Calculated properties

crystal	case	theory	initial-state mean Bader charge of the surface titanium atoms that go on to bond 1 added S [e]	⟨q_Bader⟩ after modification, surface Ti coordinated by 1 added S [e]	initial mean bond distance to back-bonded O neighbors, intact bonds, for surface Ti that takes up 1 added S [Å]	average backbond length to O after the modification for surface Ti bound to 1 of the added S (intact backbonds only) [Å]
initially bare anatase TiO2(101), after replacing 2.6 O per nm² by S	surface unit cell of 1.16 nm²	r2SCAN+rVV10	2.31	2.21	1.971	1.953